NdBi2AuO4 (P4/mmm), neutral Bi vacancy, Bi-rich | r²SCAN | E_f: 5.14 eV
Ga2GeTe (I-42d), neutral Te vacancy, Te-rich | r2SCAN+rVV10 | E_f: 3.33 eV
YRhCd2 (Cmcm), neutral Y vacancy, Y-rich | r²SCAN | E_f: 3.29 eV
Cs₂HfSe₃ (Cmcm), neutral Se vacancy, Se-rich | r2SCAN+rVV10 | E_f: 4.24 eV
InPr₂Te (Cmcm), neutral In vacancy, In-rich | r2SCAN+rVV10 | E_f: 2.55 eV
CaGe₄O₉ (P321), neutral O vacancy, O-rich | r²SCAN | E_f: 2.83 eV
I₆SnTl₄ (P4/mnc), neutral I vacancy, I-rich | r2SCAN+rVV10 | E_f: 2.27 eV
Ca₃IrO₆ (R3̄), neutral O vacancy, O-rich | r²SCAN | E_f: 3.40 eV